Relaxed structures from a DFT study of these cases:
- the Ti-Cl pair (Ti on Mo's site and Cl on Mo's site) in Mo (Im-3m); 108-site supercell
- Ti on Mo's site in Mo (Im-3m); 108-site supercell
- Cl on Mo's site in Mo (Im-3m); 108-site supercell

They can include metastable forms, forms that only their symmetry keeps from distorting, and reference structures, such as a clean host or a free molecule. Many lattices were held, and may come from another functional. Learned potentials proposed many of the starting structures, and made any amorphous part.

A supercell with Ti in place of Mo and Cl in place of Mo (1 Cl, 106 Mo and 1 Ti atoms), relaxed in r2SCAN:
108
Lattice="0 -9.4647 -9.4647 9.4647 -9.4647 0 -9.4647 -9.4647 0" pbc="T T T"
Mo -6.308 -18.929 -9.463
Mo 3.157 -18.928 -9.462
Mo -6.305 -15.775 -9.463
Mo -0.001 -15.777 -9.463
Mo 3.147 -15.77 -9.463
Mo -3.153 -12.624 -9.463
Mo -0.002 -12.623 -9.463
Cl -3.084 -22.627 -9.394
Ti -1.561 -23.673 -7.871
Mo 1.574 -23.666 -7.883
Mo -4.756 -20.498 -7.871
Mo -1.559 -20.505 -7.869
Mo 1.592 -20.504 -7.885
Mo 4.733 -20.504 -7.891
Mo -7.881 -17.355 -7.891
Mo -1.58 -17.351 -7.89
Mo 1.574 -17.354 -7.894
Mo 4.728 -17.354 -7.883
Mo -4.732 -17.35 -7.889
Mo 7.894 -17.348 -7.88
Mo -4.731 -14.197 -7.887
Mo -1.578 -14.199 -7.888
Mo 1.572 -14.201 -7.884
Mo 4.712 -14.194 -7.869
Mo -1.58 -11.043 -7.89
Mo 1.563 -11.038 -7.885
Mo 0.005 -22.081 -6.305
Mo -6.298 -18.941 -6.323
Mo -3.156 -18.929 -6.313
Mo -0.015 -18.94 -6.325
Mo 3.145 -18.925 -6.3
Mo -6.308 -15.785 -6.304
Mo -3.153 -15.777 -6.311
Mo 0.005 -15.787 -6.304
Mo 3.151 -15.771 -6.308
Mo 6.306 -15.78 -6.296
Mo -6.306 -12.625 -6.31
Mo -3.154 -12.623 -6.312
Mo 0 -12.625 -6.31
Mo 3.153 -12.619 -6.312
Mo 6.297 -12.581 -6.251
Mo -3.154 -9.466 -6.312
Mo 0.008 -9.465 -6.301
Mo 0.014 -6.321 -6.295
Mo -1.575 -20.504 -4.717
Mo 1.572 -20.51 -4.738
Mo -4.732 -17.353 -4.733
Mo -1.584 -17.354 -4.735
Mo 1.578 -17.353 -4.731
Mo 4.74 -17.347 -4.733
Mo -7.883 -14.188 -4.728
Mo -4.735 -14.199 -4.736
Mo -1.575 -14.201 -4.738
Mo 1.577 -14.188 -4.733
Mo 4.728 -14.202 -4.728
Mo 7.891 -14.201 -4.735
Mo -4.738 -11.036 -4.749
Mo -1.576 -11.038 -4.747
Mo 1.578 -11.038 -4.732
Mo 4.732 -11.042 -4.721
Mo -1.581 -7.89 -4.726
Mo 1.57 -7.877 -4.74
Mo -3.152 -18.928 -3.153
Mo 0.009 -18.925 -3.164
Mo -3.153 -15.77 -3.162
Mo 0.001 -15.771 -3.159
Mo 3.152 -15.785 -3.157
Mo -6.308 -12.617 -3.153
Mo -3.159 -12.589 -3.193
Mo -0.002 -12.619 -3.157
Mo 3.155 -12.625 -3.155
Mo -3.153 -9.465 -3.153
Mo 3.147 -9.457 -3.163
Mo 0.006 -6.32 -3.153
Mo 0 -3.16 -3.151
Mo -6.305 -15.762 -3.15
Mo 6.311 -12.623 -3.147
Mo -6.295 -9.477 -3.141
Mo -0.013 -9.476 -3.143
Mo -3.153 -6.31 -3.15
Mo -1.573 -17.354 -1.582
Mo 1.576 -17.347 -1.57
Mo -4.747 -14.186 -1.592
Mo -1.559 -14.194 -1.598
Mo 1.582 -14.202 -1.582
Mo 4.731 -14.196 -1.578
Mo -7.904 -11.036 -1.583
Mo -4.753 -11.033 -1.598
Mo -1.561 -11.033 -1.601
Mo 1.589 -11.042 -1.577
Mo 4.732 -11.039 -1.578
Mo 7.883 -11.04 -1.576
Mo -4.733 -7.883 -1.578
Mo -1.579 -7.885 -1.577
Mo 1.577 -7.889 -1.577
Mo 4.734 -7.886 -1.575
Mo -1.578 -4.733 -1.576
Mo 1.574 -4.734 -1.58
Mo 0.013 -15.78 -0.003
Mo 0.059 -12.581 -0.013
Mo 3.163 -12.623 0.001
Mo -3.156 -9.489 -0.001
Mo -0.003 -9.464 -0.001
Mo 6.31 -9.469 0
Mo 6.3 -6.384 -0.01
Mo -3.154 -6.319 0.001
Mo 3.117 -3.125 -0.004
Mo -0.003 -0.002 0.001

A supercell with Ti in place of Mo and Cl in place of Mo (1 Cl, 106 Mo and 1 Ti atoms), relaxed in r2SCAN:
108
Lattice="0 -9.4647 -9.4647 9.4647 -9.4647 0 -9.4647 -9.4647 0" pbc="T T T"
Mo 3.158 -22.087 -9.462
Mo 0.002 -18.923 -9.46
Mo -6.306 -15.772 -9.462
Mo 0 -15.772 -9.463
Mo 0 -12.622 -9.463
Mo 0.002 -9.471 -9.46
Ti -1.534 -23.662 -7.887
Mo 1.574 -23.662 -7.887
Mo -4.766 -20.463 -7.887
Mo -1.576 -20.505 -7.887
Mo 1.578 -20.509 -7.887
Mo 4.735 -20.509 -7.887
Mo -7.887 -17.35 -7.887
Mo -1.576 -17.35 -7.887
Mo 4.699 -17.395 -7.887
Mo 7.889 -17.354 -7.887
Mo -4.73 -17.349 -7.887
Mo 1.578 -17.35 -7.887
Mo -4.729 -14.197 -7.887
Mo -1.569 -14.197 -7.887
Mo 1.603 -14.197 -7.887
Cl 5.331 -14.197 -7.887
Mo -1.576 -11.044 -7.887
Mo 1.578 -11.044 -7.887
Mo 0.007 -22.076 -6.301
Mo -6.314 -18.913 -6.308
Mo -3.149 -18.923 -6.307
Mo 0.002 -18.923 -6.314
Mo 3.151 -18.945 -6.308
Mo -6.306 -15.772 -6.312
Mo -3.153 -15.774 -6.311
Mo 0 -15.772 -6.312
Mo 3.152 -15.793 -6.292
Mo 6.299 -15.805 -6.279
Mo -6.306 -12.622 -6.312
Mo -3.153 -12.62 -6.311
Mo 0 -12.622 -6.312
Mo 3.152 -12.602 -6.292
Mo 6.299 -12.589 -6.279
Mo -3.149 -9.471 -6.307
Mo 0.002 -9.471 -6.314
Mo 0.007 -6.318 -6.301
Mo -1.581 -20.504 -4.729
Mo 1.569 -20.503 -4.728
Mo -4.73 -17.353 -4.731
Mo -1.566 -17.356 -4.728
Mo 1.59 -17.342 -4.742
Mo 4.735 -17.347 -4.737
Mo -7.887 -14.197 -4.734
Mo -4.73 -14.197 -4.735
Mo -1.576 -14.197 -4.734
Mo 1.578 -14.197 -4.735
Mo 4.699 -14.197 -4.689
Mo 7.889 -14.197 -4.731
Mo 1.59 -11.052 -4.742
Mo -4.73 -11.041 -4.731
Mo -1.566 -11.038 -4.728
Mo 4.735 -11.047 -4.737
Mo -1.581 -7.89 -4.729
Mo 1.569 -7.891 -4.728
Mo 0 -18.929 -3.155
Mo -6.314 -15.777 -3.171
Mo -3.149 -15.778 -3.161
Mo 0.002 -15.77 -3.161
Mo -6.314 -12.617 -3.171
Mo -3.149 -12.616 -3.161
Mo 0.002 -12.624 -3.161
Mo -6.31 -9.465 -3.155
Mo -3.161 -9.465 -3.155
Mo 0 -9.465 -3.155
Mo 3.154 -9.465 -3.155
Mo 6.304 -9.465 -3.155
Mo 3.151 -15.777 -3.139
Mo 3.151 -12.617 -3.139
Mo 6.315 -12.616 -3.149
Mo -3.149 -6.313 -3.149
Mo 0.002 -6.305 -3.149
Mo 0.002 -3.159 -3.149
Mo -1.581 -17.355 -1.58
Mo 1.569 -17.356 -1.581
Mo -4.766 -14.197 -1.621
Mo -1.576 -14.197 -1.579
Mo 1.578 -14.197 -1.576
Mo 4.735 -14.197 -1.575
Mo -7.874 -11.052 -1.567
Mo -4.73 -11.047 -1.572
Mo -1.581 -11.039 -1.58
Mo 1.569 -11.038 -1.581
Mo 4.735 -11.041 -1.579
Mo 7.899 -11.038 -1.582
Mo -4.73 -7.889 -1.579
Mo -1.566 -7.891 -1.582
Mo 1.59 -7.877 -1.567
Mo 4.735 -7.882 -1.572
Mo -1.576 -4.732 -1.576
Mo 1.578 -4.732 -1.575
Mo 0.007 -15.783 -0.009
Mo -6.313 -12.602 -0.018
Mo -3.166 -12.589 -0.031
Mo 0.007 -12.611 -0.009
Mo -3.149 -9.459 -0.003
Mo 3.151 -9.481 -0.002
Mo 6.315 -9.471 -0.003
Mo -6.314 -9.449 -0.002
Mo -3.153 -6.309 0.001
Mo 3.152 -6.328 -0.018
Mo 6.299 -6.341 -0.031
Mo -3.153 -3.156 0.001

A supercell with Ti in place of Mo and Cl in place of Mo (1 Cl, 106 Mo and 1 Ti atoms), relaxed in r2SCAN:
108
Lattice="0 -9.4647 -9.4647 9.4647 -9.4647 0 -9.4647 -9.4647 0" pbc="T T T"
Mo -6.31 -18.927 -9.461
Mo -0.003 -18.927 -9.463
Mo -6.308 -15.776 -9.462
Mo 0 -12.623 -9.46
Ti -1.587 -23.664 -7.887
Mo 1.568 -23.663 -7.887
Mo 4.702 -20.55 -7.887
Mo -4.731 -20.504 -7.887
Mo -1.577 -20.516 -7.887
Mo 1.579 -20.503 -7.887
Mo -7.88 -17.353 -7.887
Mo -4.728 -17.352 -7.887
Mo -1.569 -17.353 -7.887
Mo 1.59 -17.353 -7.887
Cl 5.161 -17.338 -7.887
Mo 7.972 -17.347 -7.887
Mo -4.729 -14.199 -7.887
Mo -1.577 -14.199 -7.887
Mo 1.578 -14.2 -7.887
Mo 4.709 -14.149 -7.887
Mo -1.58 -11.047 -7.887
Mo 1.577 -11.041 -7.887
Mo 0.007 -22.075 -6.304
Mo -6.31 -18.927 -6.313
Mo -3.154 -18.928 -6.31
Mo -0.003 -18.927 -6.312
Mo 3.148 -18.95 -6.291
Mo -6.308 -15.776 -6.313
Mo -3.155 -15.774 -6.309
Mo -0.003 -15.776 -6.311
Mo 3.145 -15.756 -6.291
Mo 6.295 -15.781 -6.301
Mo -6.312 -12.635 -6.307
Mo -3.151 -12.62 -6.307
Mo 0 -12.623 -6.314
Mo 3.149 -12.606 -6.306
Mo 6.307 -12.611 -6.299
Mo -3.16 -9.469 -6.308
Mo 0.005 -9.473 -6.304
Mo 0.012 -6.312 -6.298
Mo -1.567 -20.51 -4.726
Mo 1.584 -20.498 -4.75
Mo -4.731 -17.353 -4.732
Mo -1.576 -17.353 -4.733
Mo 1.58 -17.354 -4.734
Mo 4.707 -17.347 -4.691
Mo -7.891 -14.188 -4.723
Mo -4.728 -14.196 -4.732
Mo -1.567 -14.192 -4.728
Mo 1.589 -14.209 -4.744
Mo 4.731 -14.199 -4.734
Mo 7.884 -14.195 -4.738
Mo -4.736 -11.037 -4.734
Mo -1.582 -11.041 -4.732
Mo 1.573 -11.049 -4.721
Mo 4.742 -11.047 -4.737
Mo -1.581 -7.888 -4.728
Mo 1.573 -7.882 -4.738
Mo -3.149 -18.932 -3.155
Mo -0.001 -18.926 -3.158
Mo -6.313 -15.769 -3.169
Mo -3.15 -15.77 -3.155
Mo 0 -15.778 -3.16
Mo -6.311 -12.621 -3.155
Mo -3.162 -12.62 -3.157
Mo -0.002 -12.621 -3.158
Mo 3.154 -12.621 -3.155
Mo 6.302 -12.62 -3.153
Mo -3.149 -9.468 -3.154
Mo -0.001 -9.461 -3.152
Mo 3.151 -9.468 -3.169
Mo -3.15 -6.305 -3.155
Mo 0 -6.313 -3.15
Mo -0.002 -3.156 -3.152
Mo 3.152 -15.769 -3.14
Mo -6.313 -9.468 -3.141
Mo -1.581 -17.352 -1.582
Mo 1.573 -17.347 -1.572
Mo -4.734 -14.199 -1.575
Mo -1.58 -14.195 -1.571
Mo 1.573 -14.188 -1.587
Mo 4.736 -14.196 -1.578
Mo -7.891 -11.049 -1.589
Mo -4.723 -11.047 -1.573
Mo -1.567 -11.045 -1.583
Mo 1.584 -11.034 -1.56
Mo 4.729 -11.037 -1.576
Mo 7.882 -11.041 -1.577
Mo -4.731 -7.889 -1.577
Mo -1.576 -7.888 -1.576
Mo 1.58 -7.889 -1.576
Mo 4.707 -7.882 -1.619
Mo -1.567 -4.727 -1.582
Mo 1.589 -4.744 -1.566
Mo 0.012 -15.777 -0.012
Mo -6.316 -12.606 -0.003
Mo -3.158 -12.611 -0.011
Mo 0.007 -12.61 -0.005
Mo 3.153 -12.635 -0.003
Mo -3.154 -9.464 0
Mo 3.148 -9.485 -0.018
Mo 6.305 -9.469 -0.002
Mo -3.155 -6.309 -0.001
Mo -0.003 -6.311 0.001
Mo 3.145 -6.291 -0.019
Mo 6.295 -6.316 -0.008
Mo -3.151 -3.155 -0.003
Mo 0.005 -0.008 -0.005
